Simulation summary

* Rh thermal ALD on Rh(111) with Rh(C2H4)2(acac) as precursor, HI as first co-reactant and H2 as second co-reactant, doses: 10 Pa for 2 s then 100 Pa for 10 s then 100 Pa for 10 s, with 5 s purges, acac: acetylacetonate: a mean-field microkinetic model on rev-vdW-DF2 (worse than guessing on published processes) (remark: this model missed its lab check; the model has no sink for the precursor's carbon, so any that stays limits growth; no growth of Rh; that may be false, as this functional puts deposition too far uphill; not yet steady) net growth per cycle (GPC) of Rh at 100 °C 0.032 atoms/nm²